Simulation summary

formula  space group  case  theory  MFP below which phonons contribute 50% of κ_lat at 300 K (ML potential, BTE) [nm]  300 K lattice thermal conductivity (LTC) along a from the Peierls–Boltzmann equation using a machine-learned potential [W/(m·K)]  lattice thermal conductivity along the b axis at 300 K from the Boltzmann transport equation with a machine-learning potential [W/(m·K)]  c-axis lattice thermal conductivity at 300 K from the Boltzmann transport equation with a machine-learned potential [W/(m·K)]
Zn5Mg3O8  Pmc21, #26  temperature: 300  Boltzmann equation in PET-MAD, on a structure that the potential relaxed and DFT didn't  74.9  29.06  14.08  28.85